DFT results

With HSE, we obtain for interstitial Au in alpha-quartz SiO2 [P3221] (in its lowest form at each charge) (remark: the supercell may bias an open shell's anisotropy; not checked against measurements) a biaxial strain coefficient of the formation energy ((001) plane, tensile strain positive) in charge state +2, Fermi energy at the valence-band maximum of -49 meV/%, a minimum ∂E_form/∂ε over orientations, uniaxial tension along [100] with lateral relaxation, charge state +2, Fermi level at Ev of -39 meV/% and a max ∂E_form/∂ε for [100] uniaxial stress, tension positive, maximum taken over orientations, charge state q = +2, εF = VBM of 7 meV/%.
Calculations on the Vac_Al–Vac_O complex in theta-Al₂O₃ (lowest-energy configuration for each charge state) with r²SCAN (remark: the supercell may bias an open shell's anisotropy; not checked against measurements) yield a biaxial strain coefficient of the formation energy ((001) plane, tensile strain positive) in charge state +1, Fermi energy at the valence-band maximum of 96 meV/% and a formation energy change per unit tensile strain under [100] uniaxial stress, q = +1, EF at the valence band maximum of 13 meV/%.
Calculations on the F_O–Vac_O complex in HfO₂ [Pca2₁] (lowest-energy configuration for each charge state) with HSE (remark: the supercell may bias an open shell's anisotropy; not checked against measurements) yield a strain derivative of the formation energy in charge state 0 under tensile biaxial strain in the (001) plane of 10 meV/% and a ∂E_form/∂ε for [100] uniaxial loading with free lateral relaxation, tensile strain positive, charge 0 of 11 meV/%.
With DD-r2SCAN, we obtain for C on Si's site next to P on Si's site in beta-Si3N4 [P63/m] (in its lowest form at each charge) (remark: the supercell may bias an open shell's anisotropy; not checked against measurements) a strain derivative of the formation energy in charge state 0 under tensile biaxial strain in the (001) plane of 339 meV/%, a dE_f/dε for uniaxial stress ∥ [100] (ε > 0 in tension, q = 0, min. over orientations) of 75 meV/% and a strain derivative of the defect formation energy for uniaxial stress along [100] (tensile strain positive), charge state 0, maximum over defect orientations of 135 meV/%.